formula & symmetry & system & functional & result \\
\hline
L12 TiPd₃ & - & +2.4% equibiaxial strain in (111), other strain components zero & HSE & lowest Γ-point phonon frequency excluding acoustic modes (imaginary reported as negative) 84.62 cm^-1 \\
MgTiPt₄Ga₂ & Amm2 & - & MACE-MPA-0 (machine-learned potential) & lowest Γ-point phonon frequency excluding acoustic modes (imaginary reported as negative) 55.46 cm^-1 \\
Nb₂AlN & P6₃/mmc & - & PET-OMat-S (machine-learned potential) & lowest Γ-point phonon frequency excluding acoustic modes (imaginary reported as negative) 82.16 cm^-1 \\
RuAl₂B₂ & P4/mbm & - & HSE & lowest Γ-point phonon frequency excluding acoustic modes (imaginary reported as negative) 145.7 cm^-1 \\
VCr₇ & P4/mmm & - & PET-OMat-S (machine-learned potential) & lowest Γ-point phonon frequency excluding acoustic modes (imaginary reported as negative) 190.5 cm^-1 \\
MgZnSeTe & Cc & - & PET-OMAD-S (machine-learned potential) & lowest Γ-point phonon frequency excluding acoustic modes (imaginary reported as negative) 55.92 cm^-1 \\
ScGaAlN₃ & P3m1 & +3.6% shear, axes [0001] and [11-20] & GGA-PBEsol & lowest Γ-point phonon frequency excluding acoustic modes (imaginary reported as negative) 111.5 cm^-1; ε_∞ (isotropic average) 8.005; n_∞ (orientational average) 2.829 \\
rock-salt YN & - & +1.6% biaxial strain parallel to (110) & LDA & lowest Γ-point phonon frequency excluding acoustic modes (imaginary reported as negative) 120.3 cm^-1 \\